{"compound": "monoclinic PbCO2Cl", "space_group": "C2/m", "system": "point defect Te(Cl), on 1 of 8 sublattice sites", "method": "MACE-MPA-0 (machine-learned potential)", "substitution energy [eV]": 2.25}
{"compound": "W2VReS8", "space_group": "Pmm2", "system": "As substituting for S (site 4 of 4), 1 in 16", "method": "rVV10", "substitution energy [eV]": 1.89}
{"compound": "Au6Si", "space_group": "P4/mmm", "system": "Pt substituting for Au (site 2 of 3), 1 in 24", "method": "r2SCAN+SOC", "substitution energy [eV]": 0.28}
{"compound": "triclinic In5GaP2Sb4", "space_group": "P1", "system": "point defect Cd(In) (site 3 of 5), on 1 of 10 sublattice sites", "method": "PBEsol", "substitution energy [eV]": 0.47}
{"compound": "tetragonal HfZrMoZn", "space_group": "P4mm", "system": "point defect Nb(Zr), on 1 of 8 sublattice sites", "method": "r2SCAN+SOC", "remark": "doubtful: it includes the strain energy of another functional's geometry", "substitution energy [eV]": 0.18}
{"compound": "LaYNi4Sn2", "space_group": "P-6m2", "system": "Fe substituting for Ni (next to 1 La, 4 Ni, 3 Sn and 3 Y), 1 in 16", "method": "MACE-MPA-0 (machine-learned potential)", "substitution energy [eV]": 0.98}
{"compound": "Ni3C", "space_group": "R-3c", "system": "O substituting for C, 1 in 8", "method": "r2SCAN+rVV10", "substitution energy [eV]": -0.74}
{"compound": "monoclinic Ge2SiC", "space_group": "Pm", "system": "point defect P(Si) (next to 3 C), on 1 of 6 sublattice sites", "method": "r2SCAN+rVV10", "remark": "doubtful: it includes the strain energy of another functional's geometry", "substitution energy [eV]": 1.68}
{"compound": "CrB-type niobium monoboride", "system": "point defect Ir(Nb), on 1 of 14 sublattice sites", "method": "PBEsol", "substitution energy [eV]": 1.87}
{"compound": "rhombohedral HfTa3C3", "space_group": "R3m", "system": "point defect Nb(Ta) (site 3 of 3), on 1 of 12 sublattice sites", "method": "SevenNet-0 (machine-learned potential)", "substitution energy [eV]": 0.14}
{"compound": "CdIn2O4", "space_group": "I41/amd", "system": "Tl substituting for Cd, 1 in 4", "method": "HSE06", "remark": "doubtful: it includes the strain energy of another functional's geometry", "substitution energy [eV]": 1.65}
{"compound": "rhombohedral Hg2SeTe", "space_group": "R3m", "system": "point defect Cd(Hg) (next to 4 Te), on 1 of 16 sublattice sites", "method": "r2SCAN", "substitution energy [eV]": -0.71}